First-principles data

Task: estimate the r2SCAN result for YSc3Se4 (Cmmm).
Answer: bulk resistivity times mean free path along the axis where the product is largest 11.1 ×10⁻¹⁶ Ω m²

Q: What does r2SCAN+U give for MoSnO2 (P2/c, no. 13)?
A: The number of electrons in occupied 5s states per Sn atom is 1.5, the band center ε_5s − EF of occupied Sn states is -6.41 eV, the number of electrons in occupied 5p states per Sn atom is 1.8, the band center ε_5p − EF of occupied Sn states is -4.06 eV, the number of electrons in occupied 4d states per Mo atom is 4.1 and the band center ε_4d − EF of occupied Mo states is -3.57 eV.

Q: What does r2SCAN+rVV10 give for C14H8N6O4Pb (P21212)?
A: The EFG Vzz (Pb) is 7.91 ×10²¹ V/m² and the Pb-site field-gradient asymmetry parameter is 0.96.

Q: What does r2SCAN give for ZrPd7As2 (I4/mmm)?
A: The ΔHf is -0.56 eV per atom.